Calculated properties

## MgHg3Te4 (P-43m)
GGA-PBEsol results
energy relative to the composition-weighted average of MgTe and HgTe in their F-43m forms: 11.46 meV/atom

## Mg3HgTe4 (P-43m)
PET-OMat-S (machine-learned potential) results
energy relative to the composition-weighted average of MgTe and HgTe in their F-43m forms: 6.176 meV/atom

## MgHgTe2 (P-4m2)
HSE03 results
remark: doubtful: it includes the strain energy of another functional's geometry
energy relative to the composition-weighted average of MgTe and HgTe in their F-43m forms: 9.521 meV/atom